Computed values

Within optPBE-vdW, SnHfGe2O7 (C2) is found to have a harmonic average of the effective mass of holes over crystal directions of 1.862 mₑ.
Within PBEsol, CaSr2Sb2 (P-3m1, No. 164) is found to have a harmonic average of the effective mass of holes over crystal directions of 0.264 mₑ, a shear modulus (VRH average) of 14.50 GPa, an E_Hill of 38.06 GPa, a C11 of 54.56 GPa and a C12 of 30.76 GPa.
Within vdW-DF-C09, Ca2InO3Cl (P4/nmm) is found to have a harmonic average of the effective mass of holes over crystal directions of 0.881 mₑ.
Within PBEsol, ScInSe2O6F2 (Pm, No. 6) is found to have a harmonic average of the effective mass of holes over crystal directions of 1.638 mₑ.
RbZnP (P4/nmm) was studied in r2SCAN (remark: doubtful), where its harmonic average of the effective mass of holes over crystal directions equals 0.503 mₑ.
Within LDA, Li2AlH5 (P4/mmm, No. 123) is found to have a harmonic average of the effective mass of holes over crystal directions of 0.710 mₑ.
Within MGGAC, Al4P2AsSb (Amm2, No. 38) is found to have a harmonic average of the effective mass of holes over crystal directions of 0.323 mₑ.
Al2InBNP3 (Cm) was studied in mTASK, where its harmonic average of the effective mass of holes over crystal directions equals 0.300 mₑ.
Within PBEsol, CsAgZnTe2 (I-4m2, No. 119) is found to have a harmonic average of the effective mass of holes over crystal directions of 0.339 mₑ.
PbMg4Te2Se3 (Cm, No. 8) was studied in HSE06 (remark: doubtful), where its harmonic average of the effective mass of holes over crystal directions equals 1.383 mₑ.
CaMnS2O8 (C2/m) was studied in r2SCAN (remark: doubtful), where its harmonic average of the effective mass of holes over crystal directions equals 3.656 mₑ.
K3Ag2AuCl6 (C2/m) was studied in PBEsol (remark: doubtful), where its harmonic average of the effective mass of holes over crystal directions equals 3.045 mₑ.
BeZn4Se5 (R3m, No. 160) was studied in r2SCAN, where its harmonic average of the effective mass of holes over crystal directions equals 0.329 mₑ.
RbCdInCl6 (P312, No. 149) was studied in HLE17 (remark: doubtful), where its harmonic average of the effective mass of holes over crystal directions equals 4.788 mₑ.
Within PBEsol, ZrIrBi (F-43m, No. 216) is found to have a harmonic average of the effective mass of holes over crystal directions of 0.176 mₑ, a shear modulus (VRH average) of 61.39 GPa, an E_Hill of 161.8 GPa, a C11 of 231.2 GPa and a C12 of 105.9 GPa.
Within r2SCAN, Mg2Cd5Te7 (Imm2, No. 44) is found to have a harmonic average of the effective mass of holes over crystal directions of 0.342 mₑ, a shear modulus (VRH average) of 13.88 GPa, an E_Hill of 37.27 GPa, a Poisson's ratio (Voigt–Reuss–Hill average) of 0.342, an isotropic aggregate V_P of 3.361 km/s and a shear sound speed (polycrystalline) of 1.646 km/s.
Within r2SCAN, RbCd2BO3Cl2 (R32, No. 155) is found to have a harmonic average of the effective mass of holes over crystal directions of 2.184 mₑ and a highest Γ-point phonon frequency of the simulation cell of 1244 1/cm.
Sr3CaSiGeO8 (C2, No. 5) was studied in r²SCAN+D3(BJ) (remark: doubtful), where its harmonic average of the effective mass of holes over crystal directions equals 2.205 mₑ.
Within AM05, Al6P2AsSb3 (P3m1) is found to have a harmonic average of the effective mass of holes over crystal directions of 0.267 mₑ.
SrMgNH (R3m, No. 160) was studied in PBEsol+D3(BJ) (remark: doubtful), where its harmonic average of the effective mass of holes over crystal directions equals 1.946 mₑ.
Sc3Br2ClI6 (Cm, No. 8) was studied in HSE06+D3(BJ) (remark: doubtful), where its harmonic average of the effective mass of holes over crystal directions equals 1.719 mₑ.
Within PBEsol+U, BaZnOPo (P6_3mc, No. 186) is found to have a harmonic average of the effective mass of holes over crystal directions of 0.231 mₑ.
Within r2SCAN, CsN3 (R-3m) (remark: doubtful: two programs disagree under PBEsol) is found to have a harmonic average of the effective mass of holes over crystal directions of 2.473 mₑ.
Li4OBrI (I4mm, No. 107) was studied in LDA (remark: doubtful), where its harmonic average of the effective mass of holes over crystal directions equals 1.889 mₑ.